Simulation summary

According to r2SCAN+rVV10, a substrate-free Hf0.5Zr0.5O2 film with a thickness of 12 cation layers, cut parallel to the (101) plane of the polar Pca21 crystal (polar axis c, Hf and Zr in alternate planes, with 3 H2O taken up on each face and 1 × (H⁺ taken off on the positive face and H⁺ added on the negative face) per 37 Å² cell) (remark: not checked against measurements) has a fraction of the bulk polar displacement present at the slab centre, along the bulk polar direction of 107 %, an in-plane polar displacement of cations relative to anions at the film centre (magnitude) of 0.217 Å and a surface-normal component of the polar displacement at mid-thickness (cations vs. anions, toward the positive face) of 0.219 Å.
According to r2SCAN+rVV10, a substrate-free HfO2 film with a thickness of 8 cation layers, cut parallel to the (010) plane of the polar Pca21 crystal (polar axis c, with 2 × (O replaced by 2 F) on each face per 26 Å² cell) (remark: not checked against measurements) has a fraction of the bulk polar displacement present at the slab centre, along the bulk polar direction of 83 %, an in-plane polar displacement of cations relative to anions at the film centre (magnitude) of 0.239 Å and a mid-film cation–anion polar displacement (out-of-plane magnitude) of 0.000 Å.
According to r2SCAN+rVV10, a free-standing (101) film of 8 cation layers cut from polar orthorhombic (Pca21) ZrO2 (polar axis c, with 3 NH3 taken up on each face per 37 Å² cell) (remark: not checked against measurements; it may have no barrier to the lower form; only metastable) has a fraction of the bulk polar displacement present at the slab centre, along the bulk polar direction of 32 %, an in-plane polar displacement of cations relative to anions at the film centre (magnitude) of 0.100 Å and a surface-normal component of the polar displacement at mid-thickness (cations vs. anions, toward the positive face) of 0.033 Å.